Calculations on MnFeB (P63mc) with PBEsol yield a modulus of rigidity of 180 GPa and a Young's modulus of elasticity of 452 GPa. Calculations on cubic AlV₂O₄ (Fd-3m) with r2SCAN yield a modulus of rigidity of 91 GPa and a Young's modulus of elasticity of 239 GPa.